DFT results

Fe7Ni5 (Cmmm) / r²SCAN / average volume of iron atoms by Bader partitioning: 11.2 Å^3 / average volume of nickel atoms by Bader partitioning: 11.7 Å^3
In5Ga4Sn (Cm) / r²SCAN / ρλ along the worst axis: 12.7 ×10⁻¹⁶ Ω m²
Cs2OsO4 (Cmcm) / r2SCAN+rVV10 shifted to the HSE06 gap / refractive index n_a at 589 nm: 1.84 / index of refraction for b-polarized light (589 nm): 1.88 / refractive index at 589 nm for light polarized along c: 1.86
C28H20Cl6FeN4 (P-1) / r2SCAN+rVV10 / conduction-band density-of-states effective mass: 8.4 m_e / electron effective density of states (Nc) at room temperature: 6.1e+20 cm⁻³ / ΔE to next CB: 0.09 eV / hole DOS mass m_dh: 20 m_e / valence band effective density of states N_v at room temperature: 2.3e+21 cm⁻³ / energy spacing of the two uppermost valence bands: 0.01 eV
Cu2CoGeSe4 (Pmn21) / HSE / calculated bandgap energy: 1.3 eV
Sr2Pd4Ge3Bi (P-4m2) / r²SCAN / real relative permittivity (n² − k²) at 633 nm: -10 / imaginary relative permittivity (2nk) at 633 nm: 12
La2MnIr4Si3 (P-4m2) / r²SCAN / bulk elastic modulus: 166 GPa
dirhodium trisulfide (Rh2S3) (R-3) / r²SCAN / nearest-neighbour Rh–S distance: 2.37 Å